Formula  Case  Method  Remark  Site-averaged ²H NMR quadrupolar coupling magnitude C_Q (47 sites) [MHz]  min abs(C_Q) for ²H over 47 sites [MHz]  Largest ²H NMR quadrupolar coupling magnitude C_Q in a set of 47 sites [MHz]  Variability (1 SD) in the magnitude of the ²H QCC (C_Q) across 47 sites [MHz]  Size of the quadrupole coupling C_Q of ²H (mean over the 5 sites where it's bonded to 1 Ga) [MHz]  Size of the quadrupole coupling C_Q of ²H (mean over the 10 sites where it's bonded to 1 Ga and 1 Zn) [MHz]
amorphous form of InGaZnO$_{4}$  H on metal at an O vacancy holding one H (charge -1; with two electrons trapped on metals)  LAK on r2SCAN geometries  such values missed their lab check, which had only other elements; a learned potential made the glass; some sites may ionize in a larger cell; some sites aren't minima in HSE06; some sites include a lasting rearrangement of the glass; most sites are probably less stable than at charge +1  0.068  0.030  0.105  0.015  0.079  0.074